DFT results

hexagonal SnAuPdLa (space group P63mc); r²SCAN; average interband contribution to Im(ε) in the 800–2500 nm range 25
orthorhombic Sn3Pd2Y3 (space group Cmcm); r²SCAN; average interband contribution to Im(ε) in the 800–2500 nm range 31
hexagonal Al9FeMg3Si5 (space group P-62m); r²SCAN; average interband contribution to Im(ε) in the 800–2500 nm range 44
rhombohedral InPt3Na2 (space group R-3m); r²SCAN; average interband contribution to Im(ε) in the 800–2500 nm range 31
Ca4Au (space group Pm-3m); r²SCAN; average interband contribution to Im(ε) in the 800–2500 nm range 27
tetragonal InZnMg14 (space group P4/mmm); r²SCAN; average interband contribution to Im(ε) in the 800–2500 nm range 62
hexagonal Ga3NiY3Ge2 (space group P-62m); r²SCAN; average interband contribution to Im(ε) in the 800–2500 nm range 21
orthorhombic Ga3Sr2Si (space group Fmmm); r²SCAN; average interband contribution to Im(ε) in the 800–2500 nm range 7.7
VNiRuIr (space group Pmmm); r²SCAN; average interband contribution to Im(ε) in the 800–2500 nm range 65
orthorhombic Ir3HfMg2 (space group Cmmm); r²SCAN; average interband contribution to Im(ε) in the 800–2500 nm range 20
orthorhombic ScGe (space group Cmcm); r²SCAN; average interband contribution to Im(ε) in the 800–2500 nm range 27
orthorhombic Co2TaZr (space group Amm2); r²SCAN; average interband contribution to Im(ε) in the 800–2500 nm range 40